Formula; Case; Method; Remark; Bond dissociation energy at 0 K [eV]
the gas-phase dissociation GaMe2F → GaMeF + CH3; -; B2GP-PLYP-D3(BJ)//ωB97X-D3(BJ); not checked against measurements; 3.16
the gas-phase dissociation HfEtCl → HfEt + Cl; -; CCSD(T)//ωB97X-D3(BJ); "not checked against measurements; the spin-orbit correction may lower a closed shell slightly too much"; 5.30
gas-phase WO₂H₂ fragmenting into WO₂H and atomic hydrogen; -; ωB97M-V//ωB97X-D3(BJ); not checked against measurements; 3.44
reaction Pd(CO)₂(g) → Pd(CO)(g) + CO(g); -; B2GP-PLYP-D3(BJ)//ωB97X-D3(BJ); not checked against measurements; 1.52
the gas-phase dissociation AlH3(PMe3) → AlH3 + PMe3; -; PBE0-D3(BJ)//ωB97X-D3(BJ); not checked against measurements; 1.25
gas-phase CrO₂F fragmenting into CrO₂ and atomic fluorine; -; PBE0-D3(BJ)//ωB97X-D3(BJ); "not checked against measurements; the double hybrid and the other functionals disagree"; 4.74
gas-phase BCl₂(OSiH₃) fragmenting into BCl(OSiH₃) and atomic chlorine; -; r2SCAN-D4//ωB97X-D3(BJ); not checked against measurements; 5.00
gas-phase dissociation MoCpH2 → MoCpH + H; -; r2SCAN-D4//ωB97X-D3(BJ); "not checked against measurements; a ground state's spin is unsure"; 2.83
gas-phase dissociation iPrCpH → C7H9 (SMILES C[CH]C1=CC=CC1) + CH3; parent molecule: 1-isopropylcyclopentadiene; PBE0-D3(BJ)//ωB97X-D3(BJ); not checked against measurements; 2.69
gas-phase dissociation Si(OtBu)2 → Si(OtBu) + OtBu; -; r2SCAN-D4//ωB97X-D3(BJ); not checked against measurements; 4.55
gas-phase dissociation AcOMe → CH3CO + OCH3; parent molecule: methyl acetate; r2SCAN-D4//ωB97X-D3(BJ); not checked against measurements; 4.02
gas-phase dissociation Mo(OMe) → Mo + OCH3; -; r2SCAN-D4//ωB97X-D3(BJ); not checked against measurements; 2.92
the gas-phase dissociation Te(tBu) → Te + tBu; -; B2GP-PLYP-D3(BJ)//ωB97X-D3(BJ); not checked against measurements; 1.99
reaction Ru(CO)₃(N₂)(g) → Ru(CO)₂(N₂)(g) + CO(g); -; ωB97M-V//ωB97X-D3(BJ); not checked against measurements; 1.56
the gas-phase dissociation RhOI2 → RhI2 + O; -; ωB97M-V//ωB97X-D3(BJ); "not checked against measurements; unsure, as CCSD(T) disagrees; a ground state's spin is unsure"; 3.31
the gas-phase dissociation Ni(CO)2(OH2) → Ni(CO)2 + H2O; -; r2SCAN-D4//ωB97X-D3(BJ); not checked against measurements; 0.70
gas-phase SiH₂FI fragmenting into SiH₂I and atomic fluorine; -; r2SCAN-D4//ωB97X-D3(BJ); not checked against measurements; 6.24
gas-phase dissociation BH(NMe2) → B(NMe2) + H; -; B2GP-PLYP-D3(BJ)//ωB97X-D3(BJ); not checked against measurements; 3.01
reaction SnH(NH₂)(g) → SnH(g) + NH₂(g); -; r2SCAN-D4//ωB97X-D3(BJ); not checked against measurements; 3.08
gas-phase MnH(CO)₃ fragmenting into Mn(CO)₃ and atomic hydrogen; -; B2GP-PLYP-D3(BJ)//ωB97X-D3(BJ); "not checked against measurements; a ground state's spin is unsure; spin-contaminated"; 2.66
the gas-phase dissociation TeMe(SMe) → TeMe + SMe; -; B2GP-PLYP-D3(BJ)//ωB97X-D3(BJ); not checked against measurements; 2.11
gas-phase LaCl₃(OH₂) fragmenting into LaCl₂(OH₂) and atomic chlorine; -; ωB97M-V//ωB97X-D3(BJ); not checked against measurements; 5.59
gas-phase dissociation Sn(O)Me → SnMe + O; -; PBE0-D3(BJ)//ωB97X-D3(BJ); not checked against measurements; 3.64
gas-phase YCl₃(OH₂) fragmenting into YCl₂(OH₂) and atomic chlorine; -; PBE0-D3(BJ)//ωB97X-D3(BJ); not checked against measurements; 5.52